Q: What does r2SCAN+U give for Ca2La2Ni2O7 (space group C2/m, No. 12)?
A: The density ρ is 5.79 g cm⁻³ and the signed distance to the hull of all other phases (positive above) is 64 meV atom⁻¹.

Q: What does DFT-r2SCAN give for ordered Na0.5Li0.5BaF3 (space group P4/mbm, No. 127)?
A: The density ρ is 4.99 g cm⁻³, the signed distance to the hull of all other phases (positive above) is 39 meV atom⁻¹ and the cohesive energy is 4.90 eV/atom.

Q: What does r2SCANh give for Na4P2S6 (space group C2/m)?
A: The calculated band gap E_g is 4.0 eV.

Q: What does DFT-HSE06 give for RbSc3O5 (space group P-6m2, No. 187)?
A: The formation energy is -3.2 eV/atom.

Task: estimate the DFT-PBE result for AgIrF7 (space group Imma).
Answer: magnetic moment 0.0 μ_B/atom

Q: What does r2SCAN+U give for RbCoO2 (space group I-42d, No. 122)?
A: The calculated smallest direct band-gap energy E_g,dir is 1.33 eV.

Task: estimate the DFT-r2SCAN result for ScAuGe (space group F-43m, No. 216).
Answer: formation energy -0.8 eV/atom

Q: What does DFT-r2SCAN give for Fe2O2F (space group C2/c, No. 15)?
A: The volume is 11 Å³/atom.

Experimentally, Ni3Al (Pm-3m) has a saturation moment per atom of 0.0563 μB (magnetization measurement).
Q: What does DFT-r2SCAN give for D022-type trinickel aluminide?
A: The magnetic moment is 0.2 μ_B/atom.

Task: estimate the DFT-r2SCAN result for Ca5Lu3As6 (space group R3).
Answer: magnetic moment 0.1 μ_B/atom

Task: estimate the DFT-r2SCAN result for KLaAl2Si2 (space group P-3m1, No. 164).
Answer: formation energy -0.4 eV/atom

Q: What does DFT-PBE give for Y2Rh3Si (space group R-3m) (compare: mixture)?
A: The DFT-PBE atomic volume is 17.50 Å³/atom and the PBE formation energy is -0.951 eV/atom.

Q: What does r2SCAN+rVV10 give for Cs2ZnMn2Te4 (space group P4_2/nnm, No. 134)?
A: The calculated band gap E_g is 2.0 eV.

Q: What does r2SCAN+U give for CaCoV2O5 (space group C222_1, No. 20)?
A: The volume is 11 Å³/atom.

Q: What does DFT-r2SCAN give for BaSrAuBi (space group F-43m, No. 216)?
A: The Au Bader charge is -1.10 e.

Q: What does DFT-r2SCAN give for Ag4Ni3MnO8 (space group R-3m, No. 166)?
A: The largest site-resolved magnetic moment is 2.59 μB, the magnetization is 0.44 T, the absolute DOS spin polarization at E_F is 100 % and the energy by which FM order is favored over the best competing order is 6.9 meV per magnetic atom.

Q: What does DFT-r2SCAN give for NaSn4(PO4)3 (space group R3c, No. 161)?
A: The r2SCAN high-frequency relative permittivity is 3.37.

Q: What does DFT-r2SCAN give for LiEuCl3 (space group Cmcm, No. 63) (remark: the magnetic order is undecided)?
A: The magnetic moment is 1.4 μ_B/atom.

Q: What does DFT-r2SCAN give for SrLuCuSe3 (space group Cmcm)?
A: The formation energy is -1.8 eV/atom.

Task: estimate the DFT-PBE result for TmPtSn (space group P-62m, No. 189) (remark: 4f moments left out).
Answer: magnetic moment 0.0 μ_B/atom

Q: What does DFT-PBE give for Zr4FeNi (space group I422)?
A: The density ρ is 7.13 g cm⁻³, the signed distance to the hull of all other phases (positive above) is 21 meV atom⁻¹, the cohesive energy is 5.97 eV/atom and the DOS at E_F is 1.52 per eV per atom.

Task: estimate the DFT-r2SCAN result for LiTlPdF6 (space group P312, No. 149).
Answer: magnetic moment 0.0 μ_B/atom

Q: What does GW (G0W0 from r2SCAN) give for SrSi2S5 (space group Fd-3m, No. 227) (start: r²SCAN)?
A: The calculated band gap E_g is 4.5 eV.

Task: estimate the PBE against the same mixture result for ThOs3B2 (space group P6/mmm, No. 191) (compare: mixture).
Answer: PBE decomposition energy E_d (compound minus competing-phase mixture) 62 meV atom⁻¹